Computed values

ωB97M-V//r2SCAN+rVV10 with a CCSD(T) cluster correction run on α-cristobalite SiO2(101) with 4.9 F per nm², ligand transfer F* + GaCl3 → Cl* + GaFCl2, which hands Cl to a top Si atom (originally bonded to 3 O and 1 F), 1.63 nm² cell (remark: not checked against measurements) finished: adsorption energy before reaction (negative if bound) = -0.47 eV, reaction energy from the separated reactants to the separated products = 0.92 eV, E(adsorbed products) − E(separated reactants) = 0.32 eV, product desorption energy = 0.60 eV